First-principles data

barium zincate (space group No. 152) | r2SCAN meta-GGA | crystallographic density D_x 5.79 g cm⁻³ | signed distance to the hull of all other phases (positive above) -11 meV atom⁻¹ | cohesive energy per atom 4.54 eV atom⁻¹
Cs2Ag2TiS4 (space group No. 132) | r2SCAN meta-GGA | ΔE_f -1.19 eV atom⁻¹
ScSbS3 (space group P21/m) | the RPA on parting layers (on PBEsol's orbitals, with r2SCAN+rVV10's spacing and relaxation) | exfoliation energy per unit area at the RPA level 15.5 meV/Å^2
Ta5W2 (space group No. 166) | r2SCAN+rVV10 | magnetization M 0.00 μB/atom